{"formula": "homogeneous gas reaction in which ScH₂Cl and BH₃ swap ligands to yield ScH₃ and BH₂Cl", "xc": "collision-limit rate theory on ωB97M-V//ωB97X-D3(BJ)", "remark": "not checked against measurements; no saddle was found, and the real rate may be far lower; the pair may be trapped as a complex", "upper bound on log₁₀(k∞/k_coll) at 100 °C": -18.3, "upper bound on log₁₀(k∞/k_coll) at 200 °C": -14.4, "upper bound on log₁₀(k∞/k_coll) at 300 °C": -12.0, "upper bound on log₁₀(k∞/k_coll) at 400 °C": -10.2}